Computed values

Formula & System & Method & Remark & Result \\
\hline
CH$_3$C(CH$_2$)N on the Al-terminated (110) surface of Al$_3$Ta & - & rev-vdW-DF2 & this method missed its lab check & energy of formation from CH$_4$(g), NH$_3$(g) and H$_2$(g) 2.21 eV \\
Al(hfac)(CH3) adsorbed on Rh(211) & hfac: hexafluoroacetylacetonate & optB88-vdW//rev-vdW-DF2 & the same calculation in rev-vdW-DF2 missed its lab check & reaction energy of formation from solid aluminum and the gases CH$_4$, H$_2$O, HF and H$_2$ 4.91 eV \\